First-principles data

Compound, System, Method, Remark, Intrinsic activation energy (relative to the adsorbed reactant) [eV], Energy of the transition state relative to the isolated reactants [eV], Backward barrier from the adsorbed product state [eV], "Overall activation energy with desorption included, taken as the largest climb from any state to a later one [eV]"
am-SiO2 with 4.1 F per nm² of surface, "ligand transfer F* + SOCl2 → Cl* + SOFCl, which hands Cl to a top Si atom (originally bonded to 3 O and 1 F), 1.45 nm² slab cell", rev-vdW-DF2//r2SCAN+rVV10, "r2SCAN+rVV10 missed its lab check on barriers; one patch of a glass that a learned potential made; the surface is metastable, as it has a lower form", 2.17, 1.76, 1.46, 2.17